DFT results

Task: estimate the PBEsol (partly with r2SCAN force constants) + T-matrix and Boltzmann transport result for aluminum at an interstitial site in elemental silicon (charge +1, no free-carrier scattering, 1e20 defects/cm³) (remark: the same calculation in r2SCAN missed its lab check on dopants that give free carriers; from a small supercell, whose images affect the defect strongly).
Answer: lattice thermal conductivity (T = 300 K, boundary mean free path Λb = 20 nm) 12.0 W/m·K, lattice thermal conductivity (T = 300 K, boundary mean free path Λb = 100 nm) 23.5 W/m·K and lattice thermal conductivity (T = 300 K, boundary mean free path Λb = 1000 nm) 42.5 W/m·K

Task: estimate the r2SCAN + T-matrix and Boltzmann transport result for an iridium atom occupying a carbon lattice site in 4H-carborundum (4H polytype, quasi-cubic (k) C site, charge +1, no free-carrier scattering, 1e20 defects/cm³, averaged over directions) (remark: this method missed its lab check on dopants that give free carriers; the defect's scattering is probably a little low).
Answer: lattice thermal conductivity (T = 300 K, boundary mean free path Λb = 20 nm) 24.7 W/m·K, lattice thermal conductivity (T = 300 K, boundary mean free path Λb = 100 nm) 53.4 W/m·K and lattice thermal conductivity (T = 300 K, boundary mean free path Λb = 1000 nm) 87.1 W/m·K

Task: estimate the HSE06 (partly with r2SCAN force constants) + T-matrix and Boltzmann transport result for a scandium atom occupying a zinc lattice site in IGZO [No. 160] (ordered model, charge +1, no free-carrier scattering, 1e20 defects/cm³, averaged over directions) (remark: the same calculation in r2SCAN missed its lab check on dopants that give free carriers; the real, disordered material conducts heat much less well).
Answer: phonon thermal conductivity at 300 K with the defect's mass mismatch but unchanged force constants 24.9 W/m·K

Task: estimate the r2SCAN + T-matrix and Boltzmann transport result for a silicon atom occupying a beryllium lattice site in wurtzite beryllium monoxide [No. 186] (neutral, 1e20 defects/cm³) (remark: this method missed its lab check).
Answer: in-plane (⊥ c) lattice thermal conductivity at 300 K 120 W/m·K and phonon thermal conductivity parallel to the c-axis at T = 300 K 133 W/m·K